Computed values

r²SCAN+rVV10 gives a tungsten(110)/molybdenum monocarbide (10−10) (tungsten carbide type) stack an ideal work of separation (W_sep) of 6.13 J m-2, a W_ad (capped at 2γ_metal) of 6.13 J m-2, a wetting angle of 55.5 ° and an interface distance d_int of 1.56 angstrom.

r²SCAN+rVV10 predicts that a film of cubic magnesium ditelluride (100) on cubic strontium sulfide (100) has a separation work of 0.333 J m-2, a closest atomic contact across the interface of 3.01 angstrom and an interfacial dipole of 0.817 eV.

r²SCAN+rVV10 gives a film of orthorhombic Pd3Te2(010) on orthorhombic palladium disulfide (001) (remark: this method failed a lab check: work of separation) a separation work of 0.917 J m-2.

r²SCAN+rVV10 predicts that Im-3m Li(110) on I4/mmm La2BiO2(101) has a separation work of 1.65 J m-2, a closest atomic contact across the interface of 1.84 angstrom and a Φ(Li) − Φ(La2BiO2) of 0.0561 eV.

r²SCAN+rVV10 gives a film of cubic tantalum nitride (100) on c-BN(110) (remark: this method failed a lab check: work of separation) a separation work of 1.74 J m-2.

r²SCAN+rVV10 predicts that Pm-3m RbAu(110) on F-43m InP(110) has a separation work of 0.681 J m-2, a closest atomic contact across the interface of 2.80 angstrom and an interfacial dipole of -2.06 eV.

r²SCAN+rVV10 gives a film of bcc sodium(100) on cubic MgAg(100) a separation work of 1.19 J m-2, a closest atomic contact across the interface of 3.01 angstrom and a Φ(Na) − Φ(MgAg) of -1.58 eV.

r²SCAN+rVV10 gives Fm-3m Li2S(110) on Pnma NdScO3(100) a separation work of 1.34 J m-2, a closest atomic contact across the interface of 1.95 angstrom and an interfacial dipole of 0.0714 eV.